Computed values

* WPt6Al6 [Cm]: DFT (PBEsol) unit-cell parameter a 10.38 Å, lattice parameter b 7.699 Å, c 6.365 Å
* IrCoSi2 [P21]: DFT (PBE) formation enthalpy -0.56 eV atom⁻¹
* ZrTi3S7O [Cm]: revPBE orientationally averaged effective hole mass (harmonic average) 1.298 m_0
* TiP-type ZrAs, neutral zirconium vacancy, 32-atom supercell, As-rich conditions: PET-MAD-S 1.6 (machine-learned potential) defect formation enthalpy ΔH_f -0.06 eV
* SnSiS2Se2 [C2]: DFT (PBEsol) unit-cell parameter a 8.158 Å, lattice parameter b 9.449 Å, c 5.693 Å, conventional-cell β 133.8 deg
* SnZnSe2 [R3m], free-standing 2D crystal, 4-layer: DFT (LDA) (remark: doubtful) E_vac − E_VBM 6.30 eV
* Nb6AsP5 [Imm2]: SevenNet-l3i5 (machine-learned potential) volume 16.4 Å³ per atom
* ThCr2Si2-type LaCo2P2 [I4/mmm]: PET-OMat-S (machine-learned potential) volume 15.9 Å³ per atom
* Sr2HfZrO6 [I4/m]: DFT (PBEsol) volume 13.6 Å³ per atom
* Ga2InP3 [P3m1], germanium replacing gallium (site 1 of 2), substituted fraction x = 1/8: B3LYP (remark: doubtful) theoretical widest DOS gap near the Fermi level E_F 0.593 eV, total spin magnetic moment of the cell 0.000 Bohr magnetons, maximum local spin moment 0.000 Bohr magnetons
* CrMoN2 [Pmm2], neutral chromium vacancy, 32-atom host supercell, chemical potentials taken from the elemental phases: DFT (PBEsol) defect formation enthalpy ΔH_f 1.07 eV
* CsKMnH6 [F-43m]: DFT (PBEsol) net spin moment 0.33 μB/atom
* GaAl2SbAs2 [P3m1], (11-20) surface, film 8.4 angstroms in thickness: HSEsol theoretical energy gap 1.53 eV
* ordered Ga0.5Al0.5As [Pmn21], germanium replacing arsenic (next to 3 Al and 1 Ga), substituted fraction x = 1/16: DFT (LDA) theoretical widest DOS gap near the Fermi level E_F 0.879 eV, theoretical electronic gap between occupied and empty levels 0.000 eV
* double perovskite Ba2CaMoO6, (110) surface, film 6.0 angstroms in thickness: PET-MAD-S 1.6+D3(BJ) (machine-learned potential) specific surface energy 1.22 J m⁻²
* TaSiC2 [R3m], (11-20) surface, film 9.6 angstroms in thickness: DFT (r2SCAN) D(E) averaged from about 0.2 eV below to about 0.2 eV above E_F 0.227 states/eV per atom
* Cs2Te3 [Cc], neutral Te vacancy (5-fold site), 30-atom cell, Cs-rich: DFT (PBE) defect formation enthalpy ΔH_f 0.05 eV
* TiMo2RuN2 [Imm2]: DFT (PBE) D(E) averaged from about 0.2 eV below to about 0.2 eV above E_F 0.539 states/eV per atom
* InAlAs2 [P-3m1], (10-10) surface, 13.3 Å film: r2SCAN+D4 D(E) averaged from about 0.2 eV below to about 0.2 eV above E_F 0.397 states/eV per atom
* MgHgSi2S6 [R3]: WC volume 18.7 Å³ per atom
* α-quartz GeO2, (0001) surface, film 11.6 angstroms in thickness: r2SCAN+rVV10 (remark: doubtful: it includes the strain energy of another functional's geometry) specific surface energy 0.64 J m⁻²
* ordered Sc0.5Al0.5N [R-3m], selenium replacing nitrogen, substituted fraction x = 1/14: DFT (PBE) unit-cell parameter a 3.119 Å, c 15.16 Å, average distance from the dopant site to its 6 nearest neighbors 2.453 Å, relative variation of the volume per atom 6.379 %
* ε-FeSi [P213], (001) surface, film 4.4 angstroms in thickness: DFT (PBEsol) (remark: doubtful) specific surface energy 2.71 J m⁻²
* AlBN2 [Cm], carbon replacing nitrogen (4-fold site), substituted fraction x = 1/16: rev-vdW-DF2 substitution energy E_sub 3.93 eV
* MgCd3O4 [Cm], (010) surface, 8.9 Å film: DFT (PBE) specific surface energy 0.78 J m⁻²
* MoSeTe [P21/m], sheet, 1 layer: r2SCAN+D3(BJ) workfunction 4.76 eV
* NiSi2, (111) surface slab, approximately 12 Å thick, with Cu on the outermost Si sites: revPBE D(E) averaged from about 0.2 eV below to about 0.2 eV above E_F 0.317 states/eV per atom
* ordered Ga0.5Al0.5P [P3m1]: DFT (LDA) (remark: doubtful: it includes the strain energy of another functional's geometry) formation enthalpy -0.51 eV atom⁻¹
* CsRbCd2Br6 [Fm-3m]: MACE-MPA-0 (machine-learned potential) (remark: doubtful: the cell and its end members may not have kept one structure) ΔE_mix vs. Pm-3m CsCdBr3 and Pm-3m RbCdBr3 0.372 meV atom⁻¹
* Co [Fm-3m], (110) surface, 4.9 Å film: DFT (PBE) net spin moment 1.75 μB/atom
* ordered Sc0.8In0.2N [C2/m], carbon replacing nitrogen (next to 1 In and 5 Sc), substituted fraction x = 1/15: DFT (PBE) unit-cell parameter a 10.69 Å, lattice parameter b 3.243 Å, c 7.917 Å, average distance from the dopant site to its 6 nearest neighbors 2.294 Å, relative variation of the volume per atom 0.767 %
* Al4As2PSb [Cm]: PET-OMat-S (machine-learned potential) bulk modulus K 64 GPa